Simulation summary

Crystal & Space group & Method & ΔH_f [eV per atom] \\
\hline
SeS & C2 & r2SCAN+rVV10 & 0.03 \\
Nb2MgB5 & Cmcm & PBE & -0.54 \\
Ga9Ru6Co5 & R-3m & PBE & -0.22 \\
VTaO5 & P4/nmm & r2SCAN & -2.81 \\
MnErSi & Pnma & r2SCAN & -0.68 \\
HgNa4Cs & I4/mcm & r2SCAN & -0.08 \\
Al7Gd2 & Imma & r2SCAN & -0.38 \\
FeReP & Pnma & r2SCAN & -0.09 \\
magnesium metaborate (MgB2O4) & I-4 & HSE06 & -2.62 \\
titanium difluoride (TiF2) & Fm-3m & PBE & -2.71 \\
Mg(O2)2 & I4/mmm & r2SCAN+rVV10 & -0.94 \\
Sr2MgP2 & Cmc21 & r2SCAN & -1.23 \\
NaZnSb & P4/nmm & r2SCAN+rVV10 & -0.39 \\
TiMoB4 & P6/mmm & r2SCAN & -0.71 \\
FeMgCsSe2S & Cmcm & r2SCAN+rVV10 & -1.14 \\
HoB2C & Pbam & PBE & -0.54 \\